First-principles data

Within HSE06, a Nb-on-Te substitution in sodium ditellurite (No. 15) (at (0.06, 0.5, 0.18), Wyckoff 8f) is found to have a transition level ε(+/0) measured from the VBM of 2.17 eV, a transition level ε(+/0) measured down from the CBM of 1.91 eV, a transition level ε(0/-) measured from the VBM of 2.42 eV and a transition level ε(0/-) measured down from the CBM of 1.67 eV.
Within DD-RSH-CAM, an Ag self-interstitial in Ag3NSeO3 (No. 161) is found to have a transition level ε(+/0) measured from the VBM of 2.50 eV and a transition level ε(+/0) measured down from the CBM of 0.08 eV.